* rubidium tetrachlorocuprate(II) (Rb2CuCl4) (#123): HSE06 theoretical least direct gap 3.00 eV